{"formula": "GdMoO4", "sg": "I41/amd", "xc": "r2SCAN+U", "volume per atom [Å^3/atom]": 14.8}
{"formula": "Ba(ClO3)2·H2O", "sg": "C2/c, #15", "xc": "r2SCAN", "gravimetric heat capacity at constant volume (298 K) [J g⁻¹ K⁻¹]": 0.623}